Compound & Space group & Case & Functional & Conduction band minimum below the vacuum level [eV] \\
\hline
thenardite-type Cd$_2$SiO$_4$ & - & (0 1 0)-oriented surface, terminated by 2 O over Cd, from the bulk band edges & HSE06 & 5.2 \\
F6 Sr1 Zr1 & Cmme & (1 1 1)-oriented surface, terminated by F over F and ZrF, from the bulk band edges & HSE06 & 1.8 \\
CuPt-ordered In2AsP & R3m & (11-20) surface, ending in In2AsP over In2AsP, from the bulk band edges & r2SCAN+rVV10 & 4.6 \\
cubic MgO$_2$ & - & (1 0 0)-oriented surface, terminated by O over Mg, from the bulk band edges & r²SCAN & 1.5 \\